Si(100)-(2×1), with one H on each dimer atom, etch step (*Si)2(*SiH)SiH + H2O(g) → (*Si)(*SiH)SiH(OH) + *SiH (H2O breaking the Si-Si back bond), 1.18 nm² cell / transition-state theory on ωB97M-V//r2SCAN+rVV10 (remark: r2SCAN+rVV10 missed its lab check on barriers) / log10 of the rate of passing over the activation barrier in s⁻¹ per available site, gas reactant at 1 Torr, 25 °C: -21.7 / log10 of the rate of passing over the activation barrier in s⁻¹ per available site, gas reactant at 1 Torr, 250 °C: -11.4 / log10 of the rate of passing over the activation barrier in s⁻¹ per available site, gas reactant at 1 Torr, 600 °C: -5.8 / log10 of the first-order rate constant in s⁻¹ for reaction of the adsorbed reactant at 25 °C: -16.4 / log10 of the first-order rate constant in s⁻¹ for reaction of the adsorbed reactant at 250 °C: -4.7